First-principles data

With r2SCAN, we obtain for a Ga atom (neighbours O at 1.81, 1.83 and 1.86 Å; nearest metal Zn at 2.82 Å; 1.77 Å from the defect) with the most spin in its sphere at an O vacancy (charge +1; the missing O was bonded to 2 Ga and 1 Zn; nearest metals Ga at 1.8 Å, Ga at 1.8 Å, Zn at 2.1 Å, Ga at 2.9 Å and Zn at 3.5 Å) in amorphous In-Ga-Zn oxide (In:Ga:Zn = 1:3:2) (remark: a learned potential made the glass; this form is never the stable one in HSE06) a s-like net spin within the atom's PAW radius of 0.051 electrons, a p component of the local spin magnetization in the PAW sphere of 0.078 electrons and a nd↑ − nd↓ in the atom's PAW sphere of 0.009 electrons. Calculations on the gas-phase reaction Mo((CH3)3CN)2Cl2 → Mo(CH3C(CH3)N)((CH3)3CN)Cl2 + CH3 with a collision-limit estimate on ωB97M(2)//PBE0-D3(BJ) with Lindemann falloff (remark: not checked against measurements) yield an upper bound on the rate constant as log10(k/s⁻¹), 300 °C, 100 Pa N2 of -5.6. With PBEsol, we obtain for adsorbed Ir cluster of size n = 4 on an isolated MoS2 monolayer with a 1/16 fraction of S vacancies in its top S plane (lowest form found, unreacted with the surface) (remark: the same calculation in r2SCAN+rVV10 missed its lab check; each separated part has a vacancy of its own) an energy released per atom when isolated adatoms aggregate into the cluster (positive if exothermic) of 0.20 eV, an energy to remove one atom from the cluster as an isolated adatom of 0.54 eV and a splitting energy into 2-atom + 2-atom adsorbed clusters of 1.56 eV. Calculations on decomposition of surface-bound Ir(CH2CHCH) to Ir* and CH2CHCH* on Al/Ir-terminated IrAl (110) with harmonic transition-state theory on optB88-vdW//rev-vdW-DF2 (remark: the same calculation in rev-vdW-DF2 missed its lab check on barriers) yield a log10 of the forward rate coefficient in s⁻¹ at 200 °C of 0.3, a log10 of the forward rate coefficient in s⁻¹ at 300 °C of 2.6, a log10 of the forward rate coefficient in s⁻¹ at 400 °C of 4.2 and a log10(k_rev/s⁻¹) at 300 °C, per site at unit coverages of 9.5. Calculations on the Ag + PH3 dissociation channel of the isolated Ag(PH3) molecule with r2SCAN-D4//ωB97X-D3(BJ) (remark: not checked against measurements) yield an energy required to break the bond at T = 0 K of 0.32 eV. Calculations on 1L-In2S3 (α-In2Se3 type) (at +4% biaxial strain, relaxed from a polar start, fourfold metal below and sixfold above) with PBEsol (remark: not checked against measurements) yield a lattice parameter a of 4.015 Å, a vertical distance between the topmost and bottommost atoms of 6.14 Å, a height of the middle anion above the metals' mean of 0.421 Å, an out-of-plane 2D polarization (positive upward) of -12.55 pC/m, a change in electrostatic potential from the vacuum below to the vacuum above of -1.418 V and a mean in-plane 2D stress (positive if tensile) of 3.79 N/m. Calculations on Os2Al3 [I4/mmm] with r2SCAN (remark: not checked against measurements) yield a PDOS_Al-s(EF)/ΣPDOS(EF) of 4 %, an Al-p fraction of the projected DOS at the Fermi energy of 30 %, an Al d-state weight in the summed PDOS at EF of 1 %, a PDOS_Os-s(EF)/ΣPDOS(EF) of 2 %, an Os-p fraction of the projected DOS at the Fermi energy of 4 % and an Os d-state weight in the summed PDOS at EF of 60 %. Calculations on the etch step (*Si)GeBr3 + HF(g) → *SiH + GeBr3F(g) (HF breaking the last Ge-Si back bond) on Si(111), with one H on each top Si atom (1.15 nm² cell) with HSE06-D3(BJ)//r2SCAN+rVV10 with a CCSD(T) cluster correction (remark: r2SCAN+rVV10 missed its lab check on barriers; a lower path may exist) yield an activation energy from the adsorbed state of 2.79 eV, an ETS relative to the separated reactants of 2.59 eV and a reverse activation energy from the adsorbed products of 2.43 eV. With rev-vdW-DF2//r2SCAN+rVV10, we obtain for the reaction Ru(tmm)(CO)3 → C7H5O3Ru* + H* (by C-H scission; Ru(tmm)(CO)3 = tricarbonyl(trimethylenemethane)ruthenium) at a full inhibitor layer of butylphosphonic acid (bound by BuPO3H2 → PC4H10O3* + ½ H2; 5.9 per nm²), less one molecule per cell, on bare molybdenum(110) (1.54 nm² cell) (remark: not checked against measurements; from a constrained structure, not a true saddle; the inhibitors move aside, over an unknown barrier; the reference layer relaxed to a lower form) an apparent activation energy relative to the separated reactants of 5.67 eV, an activation barrier from the adsorbed state of 6.00 eV and a ΔETS = ETS(with inhibitor) − ETS(without inhibitor), best site on each surface of 10.27 eV. Calculations on MoO2Cl2 adsorbed on a full inhibitor layer of butylphosphonic acid (bound by BuPO3H2 + OH* → PC4H10O3* + H2O; 3.4 per nm²), less one molecule per cell, on amorphous TiO2 surface with an OH density of 4.1 nm⁻² (1.46 nm² cell) with rev-vdW-DF2//r2SCAN+rVV10 (remark: not checked against measurements; one patch of a glass that a learned potential made; the reference layer relaxed to a lower form) yield an adsorption energy for molecular (undissociated) adsorption, negative if favourable of -0.77 eV. With B2GP-PLYP-D3(BJ)//ωB97X-D3(BJ), we obtain for gaseous Co(tmeda) (name: (tetramethylethylenediamine)cobalt) (remark: not checked against measurements) a vertical electron detachment energy of the weakly bound anionic fragment complex of 0.82 eV. Calculations on a Co-on-Zr substitution (CoZr) in monoclinic ZrO2 [P2_1/c] (net spin 5 μB at charge 0 and 4 μB at charge -1) with HISS (remark: the host also self-traps holes; such values missed their lab check) yield a vertical optical ionization energy, hole to the valence band, initial charge state 0 of 2.94 eV. With r2SCAN+rVV10, we obtain for the reaction C2H5* → H* + C2H4(g) (β-hydride elimination; the group's β H atom goes to a surface P atom that is bonded to its site) at the two atoms of one dimer (Ga-C2H5 and bare P) on otherwise clean GaP(001) with the (2×4) mixed-dimer reconstruction (2.36 nm² cell) a transition-state interatomic distance of the H–P bond made in the reaction of 1.54 Å, a R(C-H) in the transition-state geometry, bond broken of 1.66 Å, a TS bond length of the shorter of the two Ga–C bonds that are cleaved of 2.08 Å, a transition-state interatomic distance of the Ga–C bond broken in the reaction, larger of two values of 2.95 Å and a lower bound on the imaginary frequency of the transition state of 770 cm⁻¹. With scalar-relativistic r2SCAN, we obtain for an isolated pair of neutral O and Hf atoms (lowest electronic state found) a highest occupied orbital eigenvalue εH at 1.1 Å of -3.82 eV, a highest occupied orbital eigenvalue εH at 1.2 Å of -4.14 eV, a highest occupied orbital eigenvalue εH at 1.3 Å of -4.39 eV, a highest occupied orbital eigenvalue εH at 1.4 Å of -4.61 eV and a highest occupied orbital eigenvalue εH at 1.5 Å of -4.82 eV. With PBEsol, we obtain for the polar Pca2₁ phase of HfO2 with 9.38 cat.% Ca and compensating vacancies on 4.69% of O sites (stress-free, one quasi-random Hf29Ca3O61 cell) (remark: not checked against measurements; the polar phase is strongly distorted; a more distorted form of the stress-free polar phase is lower) a mean high-frequency relative permittivity of 4.92. Calculations on the gas-phase reaction AlH2(dmap) → AlH2(CH3N(CH2)CH3) + CH3CHO (dmap: 1-dimethylamino-2-propoxide) with ωB97M-V//PBE0-D3(BJ) (remark: not checked against measurements) yield an enthalpy change for the reaction at 298 K of 250.4 kJ/mol. Calculations on the etch step *CuCl + *Cl → CuCl2(g) (the Cu is an adatom, and takes Cl from the terrace) on Cu(100) with a terrace Cl coverage of 3.9 nm⁻² (1.01 nm² cell) with r2SCAN+rVV10 (remark: not checked against measurements; a higher saddle may lie on the way) yield an energy barrier of 0.19 eV and a reverse activation energy from the adsorbed products of 0.27 eV. With optB88-vdW//rev-vdW-DF2, we obtain for SiBr3I(ads) → SiBr3(ads) + I(ads) on Si-terminated tetragonal WSi2(112) (remark: the same calculation in rev-vdW-DF2 missed its lab check) an apparent activation barrier, referenced to the gas-phase reactant of -0.89 eV. With rev-vdW-DF2//r2SCAN+rVV10, we obtain for the reaction Hf(OtBu)4 → C16H35HfO4* + H* (by C-H scission; Hf(OtBu)4 = tetrakis(tert-butoxo)hafnium) at a full inhibitor layer of butylphosphonic acid (bound by BuPO3H2 → PC4H10O3* + ½ H2; 5.7 per nm²), less one molecule per cell, on bare Ru(0001) (1.57 nm² cell) (remark: not checked against measurements; from a constrained structure, not a true saddle; the reference layer relaxed to a lower form) an apparent activation energy relative to the separated reactants of 3.71 eV, an activation barrier from the adsorbed state of 4.47 eV and a ΔETS = ETS(with inhibitor) − ETS(without inhibitor), best site on each surface of 5.25 eV. With PBE0-D3(BJ)/SMD//B3LYP-D4 with no outer waters, we obtain for the aqueous conversion of [Sr(NH2OH)(H2O)7]²⁺ (dodecahedral, singlet, ligand bound by 1 amine N, protonated at O on N) to [Sr(NH2OH)(H2O)7]²⁺ (dodecahedral, singlet, ligand bound by 1 O on NH, protonated at coordinated O on N) (ligand, in any protonation state: hydroxylamine) (remark: not checked against measurements) a ΔG° at 25 °C of 8.7 kJ/mol. Calculations on a Ge dangling bond (backed by two Si and one Ge) with added F near the interface of SiO2 on relaxed Si0.25Ge0.75(001) (1.4 Å into the Si0.25Ge0.75 from interface 1) with HSE06 (remark: one site in one model) yield a total spin magnetic moment (q = 0) of 0.00 μB, a minimum bond length at the F atom (F–Ge bond), charge state 0 of 1.76 Å and an intrinsic atomic orbital (IAO) partial charge of F in charge state 0 of -0.53 e. With HSE06, we obtain for polar orthorhombic (Pca21) HfO2 with Al on 6.25% of the cation sites and F on 3.12% of the anion sites (stress-free, one quasi-random Hf30Al2O62F2 cell, single domain, axis 1 the long one and 3 along the polarization as counted from fluorite) (remark: not checked against measurements) a piezo coefficient d33 of -1.9 pm/V, a piezo coefficient d31 of -7.5 pm/V, a piezo coefficient d32 of -0.8 pm/V, a piezo coefficient d15 of -9.6 pm/V, a piezo coefficient d24 of 6.5 pm/V and a clamped-film piezoelectric coefficient d33,f along c of -3.70 pm/V. Calculations on a Na-on-Zr substitution (NaZr) in ordered Hf0.5Zr0.5O2 [P2_1] (an ordered alloy) with DD-RSH-CAM (remark: this charge state isn't settled) yield a nearest-neighbour distance dNN of Na (neighbour: O), charge -3 of 2.19 Å and a displacement of Na from the lattice site in charge state -3 of 0.07 Å. With PBE0-D3(BJ)//ωB97X-D3(BJ), we obtain for the gas-phase dissociative ionization e⁻ + Zn(OH)(hfac) → Zn(hfac)⁺ + OH + 2 e⁻ (hfac: hexafluoroacetylacetonato) (remark: not checked against measurements) an Eth (thermochemical, 0 K) of 11.83 eV.